DFT results

At the r²SCAN level, MgGa5Al (P4/mmm) (remark: metallic, and in good metals electrons carry most of the heat) shows a B/G ratio of 3.37, a longitudinal sound velocity of 4.06 km/s, a transverse sound velocity of 1.87 km/s, an average sound velocity of 2.11 km/s, a θD of 238 K and a minimum phonon thermal conductivity of 0.62 W m⁻¹ K⁻¹.
According to r²SCAN, Hf2P4ScZr (P2/m) (remark: metallic, and in good metals electrons carry most of the heat) has a B/G ratio of 1.64, a longitudinal sound velocity of 5.91 km/s, a transverse sound velocity of 3.43 km/s, an average sound velocity of 3.81 km/s, a θD of 431 K and a minimum phonon thermal conductivity of 1.0 W m⁻¹ K⁻¹.
At the r²SCAN level, Fe2InPd9 (P4/mmm) (remark: metallic, and in good metals electrons carry most of the heat) shows a B/G ratio of 2.95, a longitudinal sound velocity of 4.83 km/s, a transverse sound velocity of 2.33 km/s, an average sound velocity of 2.62 km/s, a θD of 317 K and a minimum phonon thermal conductivity of 0.87 W m⁻¹ K⁻¹.
At the r²SCAN level, Fe5Rh4Pt (P4/mmm) (remark: metallic, and in good metals electrons carry most of the heat) shows a B/G ratio of 3.69, a longitudinal sound velocity of 5.14 km/s, a transverse sound velocity of 2.29 km/s, an average sound velocity of 2.59 km/s, a θD of 323 K and a minimum phonon thermal conductivity of 0.95 W m⁻¹ K⁻¹.
At the r²SCAN+rVV10 level, LaSbZr (P4/nmm) (remark: metallic, and in good metals electrons carry most of the heat) shows a B/G ratio of 1.99, a longitudinal sound velocity of 4.28 km/s, a transverse sound velocity of 2.34 km/s, an average sound velocity of 2.61 km/s, a θD of 256 K and a minimum phonon thermal conductivity of 0.54 W m⁻¹ K⁻¹.
According to r²SCAN, La3ZrIn12 (P4/mmm) (remark: metallic, and in good metals electrons carry most of the heat) has a B/G ratio of 2.02, a longitudinal sound velocity of 3.61 km/s, a transverse sound velocity of 1.97 km/s, an average sound velocity of 2.20 km/s, a θD of 221 K and a minimum phonon thermal conductivity of 0.48 W m⁻¹ K⁻¹.
At the r²SCAN level, Ba2N3Nb (C2/c) shows a B/G ratio of 2.16, a longitudinal sound velocity of 4.40 km/s, a transverse sound velocity of 2.35 km/s, an average sound velocity of 2.63 km/s, a θD of 287 K and a minimum phonon thermal conductivity of 0.68 W m⁻¹ K⁻¹.
At the r²SCAN+rVV10 level, C14H20N2NaO2P (Cc) shows a B/G ratio of 2.47, a longitudinal sound velocity of 3.48 km/s, a transverse sound velocity of 1.78 km/s, an average sound velocity of 2.00 km/s, a θD of 281 K and a minimum phonon thermal conductivity of 0.88 W m⁻¹ K⁻¹.
According to r²SCAN, AgCu4Tb (F-43m) (remark: metallic, and in good metals electrons carry most of the heat) has a B/G ratio of 2.87, a longitudinal sound velocity of 4.27 km/s, a transverse sound velocity of 2.08 km/s, an average sound velocity of 2.34 km/s, a θD of 283 K and a minimum phonon thermal conductivity of 0.78 W m⁻¹ K⁻¹.
At the r²SCAN level, La4PdSi3 (Pmm2) (remark: metallic, and in good metals electrons carry most of the heat) shows a B/G ratio of 2.51, a longitudinal sound velocity of 4.07 km/s, a transverse sound velocity of 2.08 km/s, an average sound velocity of 2.33 km/s, a θD of 233 K and a minimum phonon thermal conductivity of 0.52 W m⁻¹ K⁻¹.
At the r²SCAN level, Re24Zr5 (I-43m) (remark: metallic, and in good metals electrons carry most of the heat) shows a B/G ratio of 3.01, a longitudinal sound velocity of 5.07 km/s, a transverse sound velocity of 2.43 km/s, an average sound velocity of 2.74 km/s, a θD of 324 K and a minimum phonon thermal conductivity of 0.87 W m⁻¹ K⁻¹.
According to r²SCAN, WFeSn (F-43m) has a B/G ratio of 2.41, a longitudinal sound velocity of 5.15 km/s, a transverse sound velocity of 2.66 km/s, an average sound velocity of 2.98 km/s, a θD of 347 K and a minimum phonon thermal conductivity of 0.89 W m⁻¹ K⁻¹.
According to r²SCAN, Y4AuSe3 (Cmmm) (remark: metallic, and in good metals electrons carry most of the heat) has a B/G ratio of 1.99, a longitudinal sound velocity of 4.29 km/s, a transverse sound velocity of 2.35 km/s, an average sound velocity of 2.62 km/s, a θD of 268 K and a minimum phonon thermal conductivity of 0.59 W m⁻¹ K⁻¹.
According to r²SCAN+rVV10, In2P2S6 (Pc) has a B/G ratio of 1.49, a longitudinal sound velocity of 3.24 km/s, a transverse sound velocity of 1.93 km/s, an average sound velocity of 2.13 km/s, a θD of 220 K and a minimum phonon thermal conductivity of 0.48 W m⁻¹ K⁻¹.
According to r²SCAN, caesium perrhenate (Pnma) has a B/G ratio of 2.21, a longitudinal sound velocity of 2.26 km/s, a transverse sound velocity of 1.20 km/s, an average sound velocity of 1.34 km/s, a θD of 146 K and a minimum phonon thermal conductivity of 0.35 W m⁻¹ K⁻¹.
At the r²SCAN+rVV10 level, ThCl4 (I41/a) shows a B/G ratio of 2.42, a longitudinal sound velocity of 3.22 km/s, a transverse sound velocity of 1.66 km/s, an average sound velocity of 1.86 km/s, a θD of 186 K and a minimum phonon thermal conductivity of 0.41 W m⁻¹ K⁻¹.